| Compound | Space group | Case | Theory | Remark | (3-/+) transition level above the valence band [eV] | (3-/+) transition level below the conduction band [eV] |
|---|---|---|---|---|---|---|
| Al2InAs3 | Cc | point defect V_Al, Wyckoff site 4a, x = 0.0, y = 0.25, z = 0.5 | r2SCAN+rVV10 with HSE06 band edges | further charges may be stable | 1.00 | 1.04 |